{"formula": "Zn4HgMgO6", "sg": "Cm", "xc": "AM05", "average volume per atom [Å³/atom]": 12.8}